{"compound": "Pd3PtCu4", "space_group": "P4/mmm", "system": "P4/mmm order with 50% unlike pairs", "method": "vdW-DF-cx", "D(E) averaged from about 0.4 eV below to about 0.4 eV above E_F [states/eV per atom]": 1.131}
{"compound": "zirconium titanium germanide (Zr2TiGe6)", "space_group": "C222", "method": "HSEsol", "calculated energy gap [eV]": 0.00}
{"compound": "monoclinic ZrO2", "space_group": "P2_1/c", "system": "uniaxially strained by -1.5% along [001]", "method": "DFT-r2SCAN", "remark": "doubtful", "electron effective mass m* [mₑ]": 1.47}
{"compound": "HgSnSeTe", "space_group": "P63mc", "system": "at 1.5 GPa", "method": "N12-SX", "calculated E_g (direct) [eV]": 0.746, "median photon energy of the optical transitions [eV]": 3.396}